Calculated properties

C21H19P (P1, #1) was studied in r²SCAN+rVV10 shifted to the HSE06 gap, where its refractive index at long wavelengths equals 1.87, its electronic permittivity equals 3.49, its refractive index at 589 nm equals 1.94, its birefringence at long wavelengths equals 0.209, its birefringence at 589 nm equals 0.258 and its Abbe number equals 16.
Within r²SCAN, Y3NiSn3 (C2/m, #12) is found to have a states at the Fermi level of 0.50 per eV per atom.
Within r²SCAN, BaMgIn11 (C2/m) is found to have a field gradient Vzz (Ba) of 3.13 ×10²¹ V/m², a field gradient's asymmetry (Ba) of 0.73, a quadrupole coupling size (Ba) of 17.8 MHz, a highest NQR line (Ba) of 9.68 MHz, a field gradient Vzz (Mg) of 0.61 ×10²¹ V/m² and a field gradient's asymmetry (Mg) of 0.36.
Within r²SCAN, Sc6SbP3S2 (C2/m, #12) is found to have an elastic constant (C46) of -6.0 GPa.
TaSbSe4 (C2/m, #12) was studied in r²SCAN+rVV10, where its elastic constant (C44) equals 44.4 GPa, its elastic constant (C55) equals 28.5 GPa, its elastic constant (C66) equals 15.5 GPa, its elastic constant (C15) equals -12.3 GPa, its elastic constant (C25) equals -2.3 GPa and its elastic constant (C35) equals -30.0 GPa.
VPd6Zn (P4/mmm, #123) was studied in r²SCAN, where its states at the Fermi level per eV per atom of its element (V 3d) equals 0.74, its states at the Fermi level per eV per atom of its element (Pd 4d) equals 0.59 and its states at the Fermi level per eV per atom of its element (Zn 3d) equals 0.005.
Pu2C3-type Yb2C3 was studied in r²SCAN (remark: metallic, and in good metals electrons carry most of the heat), where its bulk over shear modulus equals 1.51, its longitudinal sound speed equals 4.39 km/s, its transverse sound speed equals 2.60 km/s, its mean sound speed equals 2.88 km/s, its Debye temperature equals 360 K and its minimum lattice thermal conductivity equals 0.94 W/(m K).
LaNiP2 (I-4m2, #119) was studied in r²SCAN, where its reflectance (450 nm) equals 41 %, its reflectance (550 nm) equals 36 %, its reflectance (633 nm) equals 38 % and its reflectance (650 nm) equals 37 %.
KGeAsSe3 (P21/m, #11) was studied in r²SCAN+rVV10, where its electron effective mass equals 0.40 electron masses.
C5H6MnN2O6 (P21/c) was studied in r²SCAN+U+rVV10, where its magnetic moment equals 0.00 μB per atom.
Mg6InSn2 (Immm, #71) was studied in r²SCAN (remark: metallic, and in good metals electrons carry most of the heat), where its bulk over shear modulus equals 2.99, its longitudinal sound speed equals 4.08 km/s, its transverse sound speed equals 1.96 km/s, its mean sound speed equals 2.21 km/s, its Debye temperature equals 231 K and its minimum lattice thermal conductivity equals 0.55 W/(m K).
Within r²SCAN, Cu2IrGa (P4/mmm) is found to have an electrons per atom (filled shells, Cu 3d) of 9.7, a band centre from the Fermi level (filled shells, Cu 3d) of -3.13 eV, an electrons per atom (filled shells, Ir 5d) of 8.3, a band centre from the Fermi level (filled shells, Ir 5d) of -2.83 eV, an electrons per atom (filled shells, Ga 4s) of 1.2 and a band centre from the Fermi level (filled shells, Ga 4s) of -7.56 eV.